## Sc2CoSi2 in P4/mbm
r2SCAN-L results
electronic density of states near the Fermi level (within about 0.2 eV): 0.722 states/eV per atom

## Al4CoIrRh2 in R-3m, (11-20)-oriented surface, film 6.2 angstroms in thickness
PBEsol results
remark: doubtful
electronic density of states near the Fermi level (within about 0.2 eV): 0.615 states/eV per atom
spin polarisation in the vicinity of the Fermi level: -13.66 %

## Hf5In in P-62m, (10-10)-oriented surface, film 9.4 angstroms in thickness
LDA results
electronic density of states near the Fermi level (within about 0.2 eV): 1.272 states/eV per atom

## Ge2OSc4 in I4/mmm
r2SCAN results
electronic density of states near the Fermi level (within about 0.2 eV): 1.017 states/eV per atom

## Ag2InMg in Fm-3m, (110)-oriented surface, film 4.7 angstroms in thickness
PBEsol results
remark: doubtful
electronic density of states near the Fermi level (within about 0.2 eV): 0.350 states/eV per atom

## ZrAsS in Immm, (100) surface, 8.9 Å film
MS0 results
electronic density of states near the Fermi level (within about 0.2 eV): 0.117 states/eV per atom

## Ca3RhSr in P-1
r2SCAN results
electronic density of states near the Fermi level (within about 0.2 eV): 0.609 states/eV per atom

## B2CaIr2, (010)-oriented film, ca. 9 Å thick
HSE12s results
electronic density of states near the Fermi level (within about 0.2 eV): 0.302 states/eV per atom

## Al5IrNi2Rh2 in P4/mmm, (110)-oriented surface, film 4.2 angstroms in thickness
PBEsol results
electronic density of states near the Fermi level (within about 0.2 eV): 0.535 states/eV per atom

## CTa2Zr in Cmmm
PBEsol+SOC results
electronic density of states near the Fermi level (within about 0.2 eV): 0.551 states/eV per atom
mean magnitude of the group velocity on the Fermi surface: 3.456 10⁵ m/s

## NbPt2 in Immm
HSE06 results
electronic density of states near the Fermi level (within about 0.2 eV): 0.428 states/eV per atom
mean magnitude of the group velocity on the Fermi surface: 7.697 10⁵ m/s

## La3PdZn in C2/m, (110) surface, 10.4 Å film
SG4 results
electronic density of states near the Fermi level (within about 0.2 eV): 0.971 states/eV per atom

## Ag2Al4Ga in R-3m, (11-20)-oriented surface, film 6.0 angstroms in thickness
HSE06 results
electronic density of states near the Fermi level (within about 0.2 eV): 0.250 states/eV per atom

## CN2Sc6 in C2/m, (100)-oriented surface, film 20.6 angstroms in thickness
HSEsol results
electronic density of states near the Fermi level (within about 0.2 eV): 0.467 states/eV per atom

## SSc in P63/mmc, (10-10)-oriented surface, film 12.3 angstroms in thickness
rev-vdW-DF2 results
electronic density of states near the Fermi level (within about 0.2 eV): 0.650 states/eV per atom

## BaGe3Zn in I4mm, (100)-oriented surface, film 9.4 angstroms in thickness
BLYP results
remark: doubtful
electronic density of states near the Fermi level (within about 0.2 eV): 0.416 states/eV per atom